DFT results

## bare RuAl (110) substrate, surface Ru atom (bonded to 6 Al and 4 Ru, and to 2 Cl of the adsorbate; 0.2 Å above the adsorbate-free surface's top heavy atom) beside reacted SnCl4 (split into Cl2Sn (on Ru) and 2 × Cl (on Al and Ru)), adsorbate coverage of 1.00 per nm²
RPBE ΔSCF on r²SCAN+rVV10 geometries results
remark: its lab check passed, but had no case like this; other products may be lower
Ru 3d5/2 relative binding energy (substrate line set to zero): 0.19 eV

## hexagonal SiC [P6<sub>3</sub>mc, No. 186], recoiling Si atom, polytype 4H, site: one of the inequivalent positions, coordination: 4 C, cell: 192 atoms at 0 K, recoil direction: [1 -0.01 -0.99 -0.23], angle to bonded-neighbor direction: 4°, impact parameter: 0.1 Å to C lying 1.9 Å ahead
r²SCAN molecular dynamics results
remark: not checked against measurements
excess energy of the relaxed damaged cell over the undamaged cell following a recoil of 20.6 eV: 10.71 eV

## cubic Ag [Fm-3m, No. 225], single vacancy (V<sub>Ag</sub>)
LAK + defect scattering theory results
Δρ<sub>0</sub>/c in the dilute limit: 1.65 μΩ cm per at.%

## gas-phase reaction CH3CHCO → CH3CH + CO
a collision-limit estimate on PBE0-D3(BJ) with Lindemann falloff results
remark: not checked against measurements; the products need a change of spin
log10 of an upper bound on the rate constant in s⁻¹ at 300 °C, in 100 Pa of N<sub>2</sub>: -12.6

## second transition state in the aqueous cleavage of the Ge-O bond of GeCl3-OGeH3 (a cluster model of GeO2) by acid hydrolysis with H3O⁺, 3 further explicit waters, etchant at 1 mol/L, associative path; at this point: H transfer
B3LYP-D4/C-PCM results
internuclear distance of the scissile Ge–O bond to the leaving group: 1.834 angstrom
imaginary frequency (absolute value): 161 cm⁻¹

## F_O in a-InGaZnO<sub>4</sub> (cooling rate 3 K/ps)
HSE06 results
remark: a learned potential made the glass; not checked against measurements
RMS deviation of the O vacancy filling reaction energy from its site average (source ½F<sub>2</sub>, q = 0 unfilled and +1 filled, electron chemical potential at the CBM): 0.40 eV
RMS deviation of the O vacancy filling reaction energy from its site average (source ½F<sub>2</sub>, q = +2 unfilled and +1 filled, electron chemical potential at the CBM): 0.70 eV

## La-doped zinc-blende AlN (4.17% of cations replaced), unstressed, disorder represented by a single Al<sub>46</sub>La<sub>2</sub>N<sub>48</sub> quasirandom cell
LDA results
remark: the same calculation in HSE06 missed its lab check
theoretical E<sub>gap</sub> (counting any defect levels): 2.76 eV

## rutile TiO<sub>2</sub>, (101) film strained 50% of the way to the lattice of MoO2, space group P1, the ideal rutile cell's axes
r²SCAN+rVV10 results
remark: not checked against measurements; its symmetry isn't settled; undoped rutile TiO2 comes out much too soft
mean Ti polar displacement along the a axis: 0.001 angstrom
polar displacement parallel to b averaged over titanium sites: 0.000 angstrom
mean polar off-centring of titanium along the c axis: 0.000 angstrom
P<sub>ion</sub> (formal charges): 0.2 μC/cm2

## Si at the fcc Rh Σ5 (310)[001] symmetric tilt GB, solute concentration at the boundary of 1 atom/0.91 nm²
r2SCAN results
remark: not checked against measurements
ΔE<sub>seg</sub>,FS from substitutional bulk Rh, minimum-energy site on either fracture surface, negative if bound: -1.13 eV

## AlN with an amorphous structure, reaction Al-N + NH3 → Al-NH2 + H-N of one molecule with one Al-N bond, at one 1.86 Å bond picked for a low transition state, with the attacked Al bonded to 4 N, and the leaving N to 4 Al at angles of 86°, 107° and 162° to the bond, before the molecule comes
r²SCAN+rVV10 results
remark: a learned potential made the glass
Bader effective charge of the Al being attacked: 2.39 e
net Bader charge on the departing N: -2.41 e

## contact between the (111) face of face-centered cubic iridium and the (0001) face of TaSi<sub>2</sub> in the C40 structure, stacking listed from the bottom, 3:1 coincidence supercell, up to 0.7% strain, close-packed rows aligned
r2SCAN results
remark: an idealized interface
net Bader charge of the lower Ir normalized to interface area: -8.5 e/nm²
net areal Bader charge of the upper TaSi<sub>2</sub> layer: 8.5 e/nm²

## tetragonal TlCu<sub>4</sub>S<sub>3</sub> [P4/mmm, No. 123], r2SCAN lattice parameters and atomic positions
LAK results
v<sub>F</sub> (Fermi-surface average): 2.71 ×10⁵ m/s

## Be-doped polar orthorhombic Hf<sub>0.5</sub>Zr<sub>0.5</sub>O<sub>2</sub> (Pca2₁) with Be on 6.25% of cation sites and charge-compensating vacancies on 3.12% of O sites, σ = 0, Hf<sub>15</sub>Zr<sub>15</sub>Be<sub>2</sub>O<sub>62</sub> SQS (one configuration), homogeneous P reversal through Pbcm, O anions traversing the metal planes
r2SCAN results
remark: not checked against measurements
barrier height for polarization switching: 189.6 meV per formula unit
energy difference between the reversed and initial states at fixed dopant positions: 51.8 meV per formula unit
spontaneous polarisation along c, taken as half the switched charge: 69.1 μC/cm2

## monoclinic HfO<sub>2</sub>, substitutional nitrogen on the oxygen site next to substitutional aluminum on the hafnium site (N<sub>O</sub>–Al<sub>Hf</sub>), charge +1, spin 1/2, on the O site with 3 Hf at a mean 2.08 Å, about C1 symmetry, nucleus: O with 1 Al at 1.87 Å and 2 Hf at 2.07 to 2.10 Å, 2.47 Å from the atom with the most spin
HSE06 results
remark: this charge is never the stable one
oxygen-17 hyperfine interaction tensor eigenvalue closest to zero: -14.8 MHz
¹⁷O HFC principal value A<sub>ii</sub> (second largest in magnitude): -15.1 MHz
¹⁷O A-tensor eigenvalue of largest magnitude: -30.5 MHz
core contribution to the ¹⁷O Fermi contact term: 3.80 MHz

## the gas-phase ion-pair formation e⁻ + SnH2(NHMe2) → SnH(NHMe2)⁺ + H⁻ + e⁻
B2GP-PLYP-D3(BJ)//ωB97X-D3(BJ) results
remark: not checked against measurements
E<sub>th</sub> (thermochemical, 0 K): 8.01 eV

## oxygen-vacancy–hydrogen complex near the interface of an amorphous Al<sub>2</sub>O<sub>3</sub> film on amorphous InGaZnO<sub>4</sub>, 2.5 Å into the a-InGaZnO<sub>4</sub> from interface 2
HISS results
remark: one site in one model; the passivant doesn't stay bonded at the defect; not checked against measurements
E<sub>b</sub>(H) at E<sub>F</sub> = E<sub>C</sub> of a-InGaZnO<sub>4</sub> (vs. free H atom, E<sub>b</sub> > 0 means bound): 2.39 eV